First-principles data

Within ωB97M(2) with measured sublimation enthalpies, the reaction Ru(PhEt)(chd)(g) + 22 O3(g) → Ru(s) + C6H6(g) + 8 CO2(g) + 22 O2(g) + 6 H2O(g) (PhEt: ethylbenzene, chd: 1,3-cyclohexadiene) (remark: the same calculation in ωB97M-V missed its lab check) is found to have a reaction enthalpy at 298 K of -88.25 eV.
the reaction Mo(N(CH3)2)4(g) + 2 SiH(CH3)3(g) → Mo(s) + 2 Si(CH3)3(N(CH3)2)(g) + 2 HN(CH3)2(g) was studied in ωB97M-V with measured sublimation enthalpies (remark: this method missed its lab check), where its reaction enthalpy at 298 K equals -3.40 eV.